DFT results

crystal	space group	functional	ΔH$_{f}$ [eV/atom]
SnPbSeTe	P4/mmm	DFT (PBEsol)	-0.38
LuYSn6	P4/mmm	SevenNet-0 (machine-learned potential)	-0.40